Simulation summary

1. HfZrO4 (space group P-1), Gd on Hf's site, an ordered alloy: r2SCAN net atomic charge of Gd from Bader analysis, defect charge state -1 2.19 e